Calculated properties

| crystal | symmetry | system | functional | remark | result |
|---|---|---|---|---|---|
| bare molybdenum(110) | - | reaction CH3S* → CH3* + S* at a full inhibitor layer of methanethiol (bound by MeSH → CH3S* + ½ H2; 7.8 per nm²), lateral cell area: 1.54 nm² | rev-vdW-DF2//r2SCAN+rVV10 | r2SCAN+rVV10 missed its lab check on layers' densities and losses; the products may lie far above their lowest places | reaction energy to the adsorbed products -0.20 eV |
| amorphous In-Ga-Zn-O (In:Ga:Zn = 3:1:2) | - | O atom (neighbours Zn at 1.90 Å (which has 4 O), In at 2.15 Å (5 O), In at 2.17 Å (6 O), In at 2.35 Å (6 O)), undefected host, quenched structure no. 3 | r2SCAN ΔSCF | not checked against measurements; a learned potential made the glass | ΔEB(O 1s) with respect to the pristine-film O average 0.52 eV |
| Au | Fm-3m | intrinsic stacking fault on (111), under 2% tensile biaxial strain in the plane | LDA on r2SCAN geometries | not checked against measurements | fault energy per unit area 78.3 mJ/m² |
| Ni(CH3N(CH3)CH2C(CH3)O)(dmap) adsorbed on Al/Ni-terminated NiAl(110) | - | dmap: 1-dimethylamino-2-propoxide | RPBE//rev-vdW-DF2 | the same calculation in rev-vdW-DF2 missed its lab check | formation energy relative to Ni(s), CH4(g), H2O(g), NH3(g) and H2(g) 12.62 eV |
| single Cu adatom on Co(0001) with Mn in a quarter of its top layer | - | - | RPBE | the added element's arrangement is assumed | nearest-neighbor Co distance at the lowest-energy site 2.44 Å; zad − z_top(clean) at the lowest-energy site 1.55 Å; Bader charge at the most stable site -0.06 e; adatom local spin magnetic moment, magnitude, by Hirshfeld analysis at the energetically most favourable site 0.12 μB |
| gaseous YI | - | name: yttrium monoiodide | ωB97M-V//ωB97X-D3(BJ) | not checked against measurements | first vertical ionization energy 6.46 eV; adiabatic ionization energy 6.47 eV; EA_ad 0.77 eV |
| the gas-phase dissociative electron attachment e⁻ + SnF4(CO) → SnF3(CO)⁻ (as loosely held pieces) + F | - | - | ωB97M-V//ωB97X-D3(BJ) | not checked against measurements | 0 K thermochemical threshold energy 0.48 eV |
| W (wolfram) | Pm-3n | Cu_i center | RPBE on r2SCAN geometries | not checked against measurements | heat of solution of Cu from bulk copper 5.79 eV |